{"compound": "LaAlSn2", "space_group": "P-3m1", "system": "on the lattice of LaAlGe2", "method": "HSE06", "computed VBM–CBM gap [eV]": 0.0}